{"compound": "KTlCu4Nb2S8", "space_group": "Pm", "system": "+1% biaxial strain in the (100) plane", "method": "r²SCAN", "strain-induced change in total energy [meV/atom]": 0.623, "avg. in-plane stress (+ = tension) [GPa]": 0.406}
{"compound": "Al4SbAsBi2", "space_group": "I-4", "method": "PBE0", "computed minimum direct band gap [eV]": 1.746}
{"compound": "anticotunnite Li2S", "method": "r2SCAN+D3(BJ)-ATM", "computed energy band gap [eV]": 4.50}
{"compound": "RbCl2", "space_group": "C2/m", "method": "PET-OMAD-S (machine-learned potential)", "remark": "without LO-TO splitting", "highest optical phonon frequency at Γ [1/cm]": 371}